compound; symmetry; method; result; expt.
Ca2Ti3O8; C2/m; r²SCAN; "calculated density 3.66 g/cc; decomposition energy (negative if stable) 9 meV/atom; atomisation energy per atom 6.56 eV/atom"; -
Al8Se; I4/mmm; r²SCAN; "calculated density 3.23 g/cc; decomposition energy (negative if stable) 330 meV/atom; atomisation energy per atom 3.33 eV/atom; total density of states (TDOS) at E_F 0.43 per eV per atom"; -
RhPSe; P213; r2SCAN+rVV10; "calculated density 7.21 g/cc; decomposition energy (negative if stable) 19 meV/atom; atomisation energy per atom 4.78 eV/atom"; density = 7.26 g/cm³ (pyrite type, 298 K, ordered, X-ray density)
PbSe; Cmcm; r2SCAN+rVV10; "calculated density 8.36 g/cc; decomposition energy (negative if stable) 35 meV/atom; atomisation energy per atom 3.54 eV/atom"; "PbSe (Fm-3m): cohesive energy = 523 kJ/mol (heats of formation); PbSe (clausthalite, Fm-3m): density = 8.269 g/cm³ (X-ray)"
CdPo; F-43m; r2SCAN+rVV10; "calculated density 7.08 g/cc; decomposition energy (negative if stable) -179 meV/atom; atomisation energy per atom 2.19 eV/atom; total density of states (TDOS) at E_F 0.002 per eV per atom"; density = 7.2 g/cm³ (sphalerite)
Hf3SiC; Cmcm; r²SCAN; "calculated density 11.66 g/cc; decomposition energy (negative if stable) 39 meV/atom; atomisation energy per atom 7.19 eV/atom; total density of states (TDOS) at E_F 0.47 per eV per atom"; -
LiNbO3-type PbZnO3; -; r²SCAN; "calculated density 8.72 g/cc; decomposition energy (negative if stable) 12 meV/atom; atomisation energy per atom 3.78 eV/atom"; -
CrVMoO7; P-1; r2SCAN+U; "calculated density 3.70 g/cc; decomposition energy (negative if stable) 5 meV/atom"; -